Hf₃VSi₂ [Cmmm, #65] / MACE-MPA-0 (machine-learned potential) / cell volume per atom: 17.3 A^3/atom
FrAu₃S₂ [P3̄m1, #164] / TM / cell volume per atom: 27.6 A^3/atom